{"compound": "Ir(111)-(2×2)-O (θ = 1/4, fcc sites)", "system": "S atom (bonded to H and C, and to Ir of the surface) of intact adsorbed EtSH, coverage 0.98 per nm²", "method": "RPBE ΔSCF on r²SCAN+rVV10 geometries", "remark": "not checked against measurements", "core-level S 2p3/2 binding-energy shift (relative to S bonded to H and C in gaseous EtSH, after adding the adsorbate-free surface's work function) [eV]": -0.17}
{"compound": "pristine molybdenum (110) substrate", "system": "S atom (in C2H5S; bonded to C, and to 3 Mo of the surface) of the adsorbed product of the step EtSH → SEt* + H* (EtSH dissociates at a bond to H), coverage 0.89 per nm²", "method": "PBEsol ΔSCF on r²SCAN+rVV10 geometries", "remark": "not checked against measurements; the product may have lower forms", "core-level S 2p3/2 binding-energy shift (relative to S bonded to H and C in gaseous EtSH, after adding the adsorbate-free surface's work function) [eV]": -1.62}
{"compound": "pristine tungsten (110) substrate", "system": "S atom (in C4H9S; bonded to C, and to 3 W of the surface) of reacted BuSH (split into C4H9S (on W) and H (on W)), coverage 0.88 per nm²", "method": "RPBE ΔSCF on r²SCAN+rVV10 geometries", "remark": "not checked against measurements; other products may be lower", "core-level S 2p3/2 binding-energy shift (relative to S bonded to H and C in gaseous BuSH, after adding the adsorbate-free surface's work function) [eV]": -1.34}
{"compound": "(2×2)-O_hcp/Ru(0001) at θ_O = 0.25", "system": "S atom (in SH; bonded to H, and to 3 Ru of the surface) of the adsorbed product of the step H2S → SH* + H* (H2S dissociates at a bond to H), coverage 0.99 per nm²", "method": "RPBE ΔSCF on r²SCAN+rVV10 geometries", "remark": "not checked against measurements; the product may have lower forms", "XPS chemical shift of S 2p3/2 vs. S bonded to 2 H in H2S(g) (adsorbate-free surface work function added) [eV]": -2.64}
{"compound": "Si(100)-(2×1) with one OH and one H coadsorbed on each dimer in a non-alternating arrangement along the row", "system": "S atom (in CH4O2S, which has no bond to the surface; bonded to 2 O and C) of reacted MeSO3H (split into CH4O2S (with no bond to the surface) and O (on Si)), coverage 0.85 per nm²", "method": "r²SCAN ΔSCF on r²SCAN+rVV10 geometries", "remark": "not checked against measurements; other products may be lower", "ΔBE(S 2p3/2) vs. S bonded to 3 O and C in CH3SO3H(g) [eV]": -4.12, "initial-state part of the S 2p3/2 shift (relative to S bonded to 3 O and C in gaseous MeSO3H) [eV]": -2.53, "final-state (screening) part of the S 2p3/2 shift (relative to S bonded to 3 O and C in gaseous MeSO3H) [eV]": -1.59}
{"compound": "pristine rhodium (111) substrate", "system": "S atom (in OS; bonded to O, and to 3 Rh of the surface) of reacted SOCl2 (split into OS (on Rh) and 2 × Cl (on Rh)), coverage 1.01 per nm²", "method": "PBEsol ΔSCF on r²SCAN+rVV10 geometries", "remark": "not checked against measurements; other products may be lower", "work-function-corrected S 2p3/2 binding-energy shift (φ of the adsorbate-free surface added) relative to S coordinated by O and 2 Cl in the free SOCl2 molecule [eV]": -4.89}
{"compound": "AlN(10-10), with one NH2 on each top Al and one H on each top N", "system": "S atom (in SH, which has no bond to the surface; bonded to H; accepting 5 H bonds from N) of reacted H2S (split into SH (with no bond to the surface) and H (on N)), coverage 1.08 per nm²", "method": "HSE06 ΔSCF on r²SCAN+rVV10 geometries", "remark": "not checked against measurements; other products may be lower", "S 2p3/2 binding energy shift relative to S bonded to 2 H in gas-phase H2S [eV]": -5.46}
{"compound": "pristine copper (111) substrate", "system": "S atom (bonded to H and C, and to Cu of the surface) of intact adsorbed BuSH, coverage 1.14 per nm²", "method": "PBEsol ΔSCF on r²SCAN+rVV10 geometries", "remark": "not checked against measurements", "core-level S 2p3/2 binding-energy shift (relative to S bonded to H and C in gaseous BuSH, after adding the adsorbate-free surface's work function) [eV]": -0.60}
{"compound": "amorphous Al2O3 with a surface fluorine density of 7.2 nm⁻²", "system": "S atom (bonded to H and C, and to Al of the surface) of intact adsorbed EtSH, coverage 0.90 per nm²", "method": "r²SCAN ΔSCF on r²SCAN+rVV10 geometries", "remark": "not checked against measurements; one small patch, and a learned potential made the glass; the surface is metastable, as it has a lower form; a bond of the surface opens", "S 2p3/2 binding energy minus that of S attached to H and C in gaseous CH3CH2SH [eV]": 1.35, "initial-state part of the S 2p3/2 shift (relative to S bonded to H and C in gaseous EtSH) [eV]": 2.39, "final-state (screening) part of the S 2p3/2 shift (relative to S bonded to H and C in gaseous EtSH) [eV]": -1.04}
{"compound": "bare TiSi2 (001) substrate (C54 phase)", "system": "S atom (bonded to 2 H, and to Ti of the surface) of intact adsorbed H2S, coverage 0.64 per nm²", "method": "PBEsol ΔSCF on r²SCAN+rVV10 geometries", "remark": "not checked against measurements; the thin slab distorts; the surface is metastable, as it has a lower form; at best metastable, as a reacted form is lower", "XPS chemical shift of S 2p3/2 vs. S bonded to 2 H in H2S(g) (adsorbate-free surface work function added) [eV]": -2.13}
{"compound": "amorphous SiO2 with 4.1 Si-CH3 per nm²", "system": "S atom (in a molecule with no bond to the surface; bonded to 3 O and C) of intact adsorbed MeSO3H, coverage 0.69 per nm²", "method": "r²SCAN ΔSCF on r²SCAN+rVV10 geometries", "remark": "not checked against measurements; one small patch, and a learned potential made the glass", "ΔBE(S 2p3/2) vs. S bonded to 3 O and C in CH3SO3H(g) [eV]": -1.61, "initial-state part of the S 2p3/2 shift (relative to S bonded to 3 O and C in gaseous MeSO3H) [eV]": -0.63, "final-state (screening) part of the S 2p3/2 shift (relative to S bonded to 3 O and C in gaseous MeSO3H) [eV]": -0.98}
{"compound": "fluorinated (-111) surface of monoclinic HfO2 with 18.3 F atoms per nm²", "system": "S atom (bonded to H and C, and to Hf of the surface) of intact adsorbed EtSH, coverage 0.76 per nm²", "method": "HSE06 ΔSCF on r²SCAN+rVV10 geometries", "remark": "not checked against measurements; the surface is metastable, as it has a lower form; a bond of the surface opens", "S 2p3/2 binding energy minus that of S attached to H and C in gaseous CH3CH2SH [eV]": 0.69}